With HSE06, we obtain for a stack of monoclinic HfO2(001) between TiN(111) electrodes (interface 1) (remark: one small model of the interface; this method failed its lab check) a metal–dielectric conduction band offset (CBO) relative to E$_F$ of 0.73 eV. With r2SCAN, we obtain for a stack of monoclinic HfO2(010) between W(110) electrodes with 5.6 more O per nm² (interface 1) (remark: one small model of the interface; the same calculation in HSE06 failed its lab check) a metal–dielectric conduction band offset (CBO) relative to E$_F$ of 1.08 eV.